With r²SCAN, we obtain for CoIn2Sn [P4_2/mnm, no. 136] a density of 7.96 g/cm³, an energy above competing phases of 107 meV/atom, a cohesive energy of 3.10 eV/atom and a states at Fermi level of 0.53 per eV per atom. Calculations on Hf3SiB4 [P-6m2, no. 187] with r²SCAN yield a density of 10.58 g/cm³, an energy above competing phases of 99 meV/atom, a cohesive energy of 6.98 eV/atom and a states at Fermi level of 0.16 per eV per atom. With r²SCAN, we obtain for Mg24Zn7GeO32 [Pm-3m] a density of 4.42 g/cm³ and a cohesive energy of 4.85 eV/atom. Calculations on Na3Ta7N12 [C2/m, no. 12] with r²SCAN yield a density of 9.48 g/cm³, an energy above competing phases of 85 meV/atom, a cohesive energy of 6.40 eV/atom and a states at Fermi level of 0.18 per eV per atom. With r²SCAN, we obtain for HgIn15O24 [P-1] a density of 7.25 g/cm³ and a cohesive energy of 4.34 eV/atom. With r²SCAN, we obtain for silicon dioxide [R-3c, no. 167] a density of 3.17 g/cm³, an energy above competing phases of 113 meV/atom and a cohesive energy of 6.36 eV/atom. Experimentally, SiO2 (amorphous, silica glass) has a cohesive energy of 6.42 eV per atom (mean atomisation enthalpy). Experimentally, SiO2 (α tridymite, C2/c) has a density of 2270 kg/m³. Calculations on SnSeS [R3m] with vdW-DF-cx yield a density of 5.13 g/cm³ and an energy above competing phases of 21 meV/atom. Calculations on Ba2Sr2ZnTiSb2O12 [R-3, no. 148] with r²SCAN+rVV10 yield a density of 6.44 g/cm³, an energy above competing phases of 3 meV/atom and a cohesive energy of 5.42 eV/atom.